First-principles data

According to r²SCAN, NbV2Al in Fm-3m (T/K = 300) has a cutoff frequency for 50% of the phonon heat transport in 100 nm grains of 174 1/cm and a cutoff frequency for 90% of the phonon heat transport in 100 nm grains of 242 1/cm. According to r²SCAN, Ag2PbGeS4 in Ama2 (remark: signs depend on the cell's orientation) has a r51 Pockels coefficient of 15.8 pm/V, a r33 Pockels coefficient of 10.2 pm/V, a r13 Pockels coefficient of 5.33 pm/V, a r23 Pockels coefficient of 2.47 pm/V and a r42 Pockels coefficient of -2.05 pm/V.